WC run on rhombohedral HfZrC2 (R-3m, rhombohedral), under biaxial strain of +2.4% in the (11-20) plane finished: electronic DOS in a window of about ±0.2 eV centered on the Fermi energy = 0.151 states/eV per atom, avg. Fermi velocity vF = 5.955 10⁵ m/s